Simulation summary

Q: What does DFT-PBEsol give for strontium oxide (P6_3/mmc, #194) ((11-20) plane strained biaxially by +1%) (remark: doubtful)?
A: The electron effective mass m* is 0.69 m₀.
When unstrained SrO (Fm-3m) is measured, the electron mass is 0.77 m_e (polaron, Hall mobility).

Task: estimate the mBEEF result for Ti2Ir (Fd-3m).
Answer: electronic density of states near the Fermi level (within about 0.4 eV) 1.110 states/eV per atom

Task: estimate the DSH result for Mg3MoN4 (Pmn21) (+0.75% biaxial strain in the (010) plane).
Answer: calculated bandgap 5.05 eV

Q: What does revTPSS give for Cs2NiBi2 (Cmcm, #63)?
A: The calculated bandgap is 0.19 eV.

Task: estimate the PET-MAD-S 1.6 (machine-learned potential) result for TaSiC2 (P-4m2, #115).
Answer: G_VRH 85.84 GPa, E_VRH 226.4 GPa, C11 365.6 GPa, C12 95.36 GPa, C13 159.3 GPa and C33 312.3 GPa

Q: What does DFT-r2SCAN give for Mg6Si2NF (Fm-3m)?
A: The formation energy per atom is -0.72 eV per atom.

Task: estimate the MS-PBEl result for Ag6AsPO8 (R3, #146) (-4.5% equibiaxial strain in (10-10), other strain components zero).
Answer: calculated minimum direct band gap 0.521 eV

Q: What does DFT-r2SCAN give for In6AlSb7 (R3m) (remark: doubtful: the gap is so narrow that the bands may be inverted)?
A: The hole effective mass m_h* harmonically averaged over directions is 0.044 m₀.

Task: estimate the MACE-MPA-0 (machine-learned potential) result for ordered MnP0.25As0.75 (Pm, #6).
Answer: softest optical mode frequency at q = 0 (negative if unstable) 127.5 1/cm

Q: What does r²SCAN+D3(BJ) give for SnPt2S2Se4 (P3m1) (+2.4% uniaxial strain along [1-100]) (remark: doubtful: the average over energy may be far from the value at the Fermi level itself, and can even change the other way)?
A: The electronic density of states near the Fermi level (within about 0.2 eV) is 0.098 states/eV per atom.

Q: What does vdW-DF2 give for Co5CuAl4 (P4/mmm, #123) (at a pressure of 2.5 GPa) (remark: doubtful)?
A: The atomic volume is 11.9 Å³/atom.

Task: estimate the MACE-MPA-0 (machine-learned potential) result for Ta3Ir4Ti (P4/mmm, #123).
Answer: atomic volume 15.8 Å³/atom

Task: estimate the DFT-PBEsol result for MnCo2In3 (P4/mmm, #123) (remark: without LO-TO splitting).
Answer: highest optical phonon frequency at Γ 214 1/cm

Q: What does SevenNet-l3i5 (machine-learned potential) give for VNi2Si (P2_1/m, #11)?
A: The bulk modulus B is 173 GPa.

Task: estimate the rVV10 result for MgSn2Cl6 (C2/m).
Answer: atomic volume 26.9 Å³/atom

Task: estimate the DFT (LDA) result for GaBN2 (Aem2, #39) (at a pressure of 1 GPa).
Answer: electron effective mass m* 0.69 m₀

Q: What does vdW-DF give for ordered TiS0.5Te1.5 (Pm, #6) (remark: doubtful: it includes the strain energy of another functional's geometry)?
A: The formation energy per atom is -0.88 eV per atom.

Task: estimate the MACE-MPA-0 (machine-learned potential) result for Ga4BP5 (I-4m2).
Answer: atomic volume 18.8 Å³/atom

Task: estimate the DFT-PBEsol result for Hg2Sn2AsSb3 (P1, #1).
Answer: a-axis length 6.421 angstrom, unit-cell parameter b 6.434 angstrom, lattice parameter c 7.770 angstrom, calculated density 6.837 g/cc and mean distance to the closest neighbouring atom 2.704 angstrom

Task: estimate the DFT-PBEsol result for Fe2CoGe (F-43m) (+1% uniaxial strain along [001]).
Answer: atomic volume 11.2 Å³/atom

Q: What does PET-OMat-S (machine-learned potential) give for CoCuBi (F-43m, #216)?
A: The atomic volume is 19.1 Å³/atom.

Q: What does TASK give for C10H4F3NO2S (P2_1/c, #14) (remark: doubtful)?
A: The hole effective mass m_h* harmonically averaged over directions is 5.781 m₀.

Task: estimate the DFT-r2SCAN result for ordered SnAs0.75P0.25 (Pm-3m, #221).
Answer: formation energy per atom -0.03 eV per atom

Task: estimate the SCAN+rVV10 result for Hg3SeTe2 (Cm) (Cm order) (remark: doubtful: it includes the strain energy of another functional's geometry).
Answer: ΔE vs. Cc order 3.511 meV per atom